Calculated properties

According to r2SCAN+rVV10, the reaction O-H* + O-Al(OMe)2* → (O)2Al(OMe)* + MeOH (later ligand exchange; following O-H* + Al(OMe)3 → O-Al(OMe)2* + MeOH; the grafted Al is bonded to one O and two OH of the surface) on hydroxylated α-Al2O3(0001), with 15.3 bridging OH per nm² (1.37 nm² supercell) (remark: charges from the smooth valence density) has a Bader charge of the reacting H atom at the transition state of 0.63 e and a Bader charge of the reacting Al atom at the transition state of 2.50 e.